r²SCAN run on Al11 Ta2 Ti3 [P4mm, #99], under uniaxial strain of +3.6% in the [100] direction finished: density of states N(E) averaged over approximately E_F ± 0.4 eV = 0.390 states/eV per atom
PBEsol run on HfVO4 [Pc], on the lattice of HfWO4 finished: density of states N(E) averaged over approximately E_F ± 0.4 eV = 0.297 states/eV per atom, spin polarization near E_F = 97.41 %, highest spin magnetic moment among all atomic sites = 0.997 Bohr magnetons
r²SCAN run on C3 Hf1 N3 Ti5 [Pm, #6] finished: density of states N(E) averaged over approximately E_F ± 0.4 eV = 0.307 states/eV per atom
r²SCAN run on Cl6 Cr1 K3 Na1 [R3̄m, #166] finished: density of states N(E) averaged over approximately E_F ± 0.4 eV = 0.240 states/eV per atom, spin polarization near E_F = 100 %, highest spin magnetic moment among all atomic sites = 3.769 Bohr magnetons
PBEsol run on TaW2Mo3N6 [P3m1], +1.5% biaxial strain in the (11-20) plane, other dimensions held finished: density of states N(E) averaged over approximately E_F ± 0.4 eV = 0.709 states/eV per atom, total energy per atom referenced to zero strain = 11.60 meV/atom, mean in-plane stress σ_∥ (positive = tensile) = 10.30 GPa
PBEsol run on C4 Hf6 N3 Nb1 [R3m, #160], ε_biax = +2% in the (112̄0) plane, all other strains zero finished: density of states N(E) averaged over approximately E_F ± 0.4 eV = 0.227 states/eV per atom, total energy per atom referenced to zero strain = 18.25 meV/atom, mean in-plane stress σ_∥ (positive = tensile) = 11.88 GPa
PBEsol run on Nb6WC2N5 [P3m1], +1.5% biaxial strain in the (0001) plane, other dimensions held finished: density of states N(E) averaged over approximately E_F ± 0.4 eV = 0.307 states/eV per atom, mean in-plane stress σ_∥ (positive = tensile) = 11.11 GPa
PBE run on Hf2 N6 Nb3 Zr1 [P3m1, #156] finished: density of states N(E) averaged over approximately E_F ± 0.4 eV = 0.376 states/eV per atom